Computed values

compound; symmetry; system; method; remark; result
ordered Sn0.1Ge0.1Si0.8; Cm, #8; -; HSE06; -; calculated band gap 0.52 eV
W3MoS2Se6; P3m1; neutral Se vacancy (site 3 of 6), 36-atom cell; PBE+D3(BJ); -; "mean outward displacement of first-shell atoms from the defect site -0.078 Å; largest displacement magnitude among host-lattice atoms 0.087 Å"
NbMoS2Se2; P-6m2, #187; substitutional arsenic on the selenium site, sublattice concentration 1/8; rev-vdW-DF2; -; D(E) averaged from about 0.4 eV below to about 0.4 eV above E_F 0.430 states/eV per atom
Cd3Br5Cl; Cm, #8; -; PET-MAD-S 1.6+D3(BJ) (machine-learned potential); -; "polycrystalline shear modulus in the Voigt-Reuss-Hill approximation 10.80 GPa; VRH Young's modulus 27.72 GPa; maximum zone-centre vibrational frequency of the computational cell 200.9 cm-1; energy of mixing ΔE_mix (reference states: CdCl2 and CdBr2, both in space group R-3m) 1.839 meV per atom; ν_H 0.284"
intermetallic BaMg2Pb2; P4/nmm, #129; -; r²SCAN+rVV10; doubtful; D(E) averaged from about 0.4 eV below to about 0.4 eV above E_F 0.217 states/eV per atom
intermetallic TiCu2Al; P4mm, #99; -; PBE; -; calculated band gap 0.00 eV
KSbS2; C2/c; (001) surface, 14.6 Å film; LAK; doubtful: it includes the strain energy of another functional's geometry; surface energy 0.18 J/m2
MgHg4S5; I-4m2; -; MACE-MPA-0 (machine-learned potential); -; V/N 26.3 Å3/atom
yttrium scandium aluminum oxide (Y2ScAlO6); R3, #146; neutral vacant yttrium site (site 2 of 2), 40-atom supercell, elemental reference states; r²SCAN; -; formation energy 13.41 eV
Hf3SSe5; Cm; sheet, 1 layer; PBE; doubtful: it includes the strain energy of another functional's geometry; E_f -1.44 eV/atom
lithium osmate (LiOsO3); R-3c, #167; (11-20)-oriented surface, t_film = 7.6 Å; PBEsol; -; surface energy 1.43 J/m2
ordered Sn0.5Ge0.5O2; F222, #22; -; revTPSS; -; V/N 12.4 Å3/atom